{"formula": "a-InGaZnO4 model prepared by cooling at 270 K/ps", "case": "O atom (bonded to 3 In and 1 Ga at 1.87 to 2.32 Å), sample 8, generated by quenching, no defect introduced", "xc": "LAK on r2SCAN geometries", "remark": "such values missed their lab check; a learned potential made the glass", "quadrupole coupling C_Q of ¹⁷O [MHz]": -2.65}